crystal & symmetry & case & functional & remark & calculated band gap [eV] & expt. \\
\hline
VPtGa & No. 216 & - & r2SCAN meta-GGA & - & 0.45 & - \\
VCuAl & No. 107 & - & r2SCAN+SOC & - & 0.00 & - \\
BaWF$_{6}$ & No. 166 & - & TM & doubtful: a missing or small moment may come from starting with too little spin, or none & 0.00 & - \\
Ga$_{2}$SSe$_{2}$ & No. 109 & - & HISS & - & 3.25 & - \\
CdZn$_{3}$SeTe$_{3}$ & No. 160 & at 4 gigapascals & WC & - & 1.15 & - \\
ZrTiNi$_{2}$Ge$_{4}$ & No. 99 & at 10 gigapascals & HISS & - & 0.00 & - \\
BeZnSe$_{2}$ & No. 31 & - & DD-r2SCANH & - & 3.78 & - \\
SnHg4Se5 & I-4 & - & B3LYP & - & 1.46 & - \\
Al$_{5}$N$_{2}$AsSb$_{2}$ & No. 8 & - & GGA-PBEsol & - & 0.00 & - \\
CaSn$_{2}$ & No. 164 & - & HISS & - & 0.00 & - \\
Al$_{3}$B$_{2}$P$_{5}$ & No. 44 & - & r2SCANh & - & 1.39 & - \\
Au2CdGeTe4 & I-42m & - & LAK & - & 0.00 & - \\
LiIn$_{2}$SbTe$_{2}$ & No. 119 & - & TM & - & 0.69 & - \\
Ta2W3Ru2 & R-3m & - & DFT-LDA & - & 0.00 & - \\
SrO4I2 & Ccce & - & HSE06+D3 & - & 2.18 & - \\
NaBr$_{3}$ & No. 2 & - & B1WC & - & 2.72 & - \\
CuPt-ordered GaAs$_{0.5}$Sb$_{0.5}$ & No. 160 & (0001)-plane biaxial strain: +3% & HISS+SOC & doubtful: the gap is so narrow that the bands may be crossed or inverted & 0.08 & unstrained GaAs0.5Sb0.5 (alloy, F-43m): band gap 0.81 eV \\
GaGe$_{5}$ & No. 164 & - & HSE06 hybrid DFT & - & 0.00 & - \\
CdPtF$_{6}$ & No. 148 & - & r2SCAN+rVV10 & - & 2.89 & - \\
In2Al3Sb5 & I-4m2 & at 1 GPa & CAM-B3LYP & - & 3.81 & - \\
SnSTe & C2/m & -1.6% biaxial strain in the (100) plane & SCAN+rVV10 & - & 0.00 & - \\
Mg$_{2}$Zn$_{2}$Se$_{3}$Te & No. 5 & using the Cd$_{2}$Zn$_{2}$Se$_{3}$Te cell parameters & PBE0 & - & 3.21 & - \\
Nb$_{4}$B$_{2}$SnSb & No. 187 & - & HSE06 hybrid DFT & - & 0.00 & - \\
NiRh$_{3}$Al$_{6}$ & No. 38 & - & DFT-LDA & - & 0.00 & - \\
CaYPt2 & P4/mmm & +1.5% uniaxial strain along [001], other dimensions held & rSCAN & - & 0.00 & - \\
MgZn2Al3 & P2/m & - & HSE06 hybrid DFT & - & 0.00 & - \\
Ti$_{2}$FeIr$_{2}$NiAl$_{2}$ & No. 115 & - & r2SCAN meta-GGA & - & 0.00 & - \\
Mo$_{2}$Al & No. 69 & - & LDA (VWN) & - & 0.00 & - \\
MgGa$_{2}$SiP$_{4}$ & No. 121 & using the MgGa$_{2}$SiAs$_{4}$ cell parameters & r2SCAN+D3(BJ)-ATM & - & 1.52 & - \\
Ga$_{5}$AlP$_{2}$Sb$_{4}$ & No. 156 & - & rVV10 & - & 0.00 & - \\
CdMgSn & No. 129 & using the CdMnSn cell parameters & DFT-LDA & - & 0.00 & - \\
Zn4STe3 & Cm & - & HSE06 hybrid DFT & - & 1.72 & - \\